Calculations on the (1 1 1) surface plane of ordered Mg0.75Zn0.25O in P4/mmm (terminated by MgO over MgO and MgO, from the bulk band edges) with DFT-HSE06 yield a CBM depth below vacuum of 0.93 eV. With r2SCAN+U, we obtain for the (10-11) surface plane of CoAs2O6 in P-31m (terminated by half a layer of Co over O, from the bulk band edges) a CBM depth below vacuum of 5.16 eV. Calculations on the (010) surface of SrP2 in P21/c (ending in half a plane of Sr over P, from the bulk band edges) with DFT-r2SCAN yield a CBM depth below vacuum of 1.91 eV. With DFT-HSE06, we obtain for the (1 0 0) surface plane of BaSe3 in P-42_1m (terminated by Se over BaSe, from the bulk band edges) a CBM depth below vacuum of 4.08 eV. Calculations on the (0 0 1) surface plane of Mg2FeTeO6 in P1 (terminated by Fe over 3 O, from the bulk band edges) with r2SCAN+U yield a CBM depth below vacuum of 3.71 eV. With DFT-HSE06, we obtain for the (1 1 0) surface plane of Cu2ZnSiSe2S2 in C2 (terminated by half a layer of Se over Cu, from the bulk band edges) a CBM depth below vacuum of 4.15 eV. With DFT-HSE06, we obtain for the (1 0 0) surface plane of Ba2B2O5 in P2_1/c (terminated by O over Ba and O, from the bulk band edges) a CBM depth below vacuum of -0.49 eV. With DFT-r2SCAN, we obtain for the (0 1 0) surface plane of Cs2Al2Si3O10 in Fdd2 (terminated by AlO over O, from the bulk band edges) a CBM depth below vacuum of 1.64 eV. Calculations on the (1 1 4) surface plane of ordered MgTe0.75Se0.25 in P-4m2 (terminated by Mg4Te3Se over Mg4Te3Se, from the bulk band edges) with r2SCAN+rVV10 yield a CBM depth below vacuum of 3.36 eV. Calculations on the (1 0 0) surface plane of ordered Sr0.5Ca0.5SnO3 in Pmn2_1 (terminated by 2 O over 2 Sn, from the bulk band edges) with DFT-r2SCAN yield a CBM depth below vacuum of 3.56 eV. With DFT-r2SCAN, we obtain for the (1 0 0) surface plane of Zn4OS3 in P-43m (terminated by half a layer of Zn over 2 S, from the bulk band edges) a CBM depth below vacuum of 4.21 eV. With DFT-HSE06, we obtain for the (1 0 0) surface plane of ordered Cd0.75Zn0.25O in Pmn2_1 (terminated by O over 2 Cd, from the bulk band edges) a CBM depth below vacuum of 5.01 eV. With DFT-r2SCAN, we obtain for the (10-10) surface plane of Y3CoAlS7 in P6_3 (terminated by half a layer of Co over S, S, S, Y, Y, S, AlS, Y, S, S, S, S, Y, AlS, S, Y, Y, S, S, S and 2 Co, from the bulk band edges) a CBM depth below vacuum of 5.15 eV. Calculations on the (100) surface of FeGa3 in P42/mnm (ending in 2 Ga over FeGa2, from the bulk band edges) with DFT-HSE06 yield a CBM depth below vacuum of 3.70 eV. Calculations on the (1 1 0) surface plane of K3ZnH5 in I4/mcm (terminated by K over 2 H, from the bulk band edges) with DFT-HSE06 yield a CBM depth below vacuum of -0.56 eV. Calculations on the (0 0 1) surface plane of SrErCuS3 in Cmcm (terminated by half a layer of SrCuS over S, from the bulk band edges) with DFT-HSE06 (remark: 4f levels left out) yield a CBM depth below vacuum of 3.15 eV.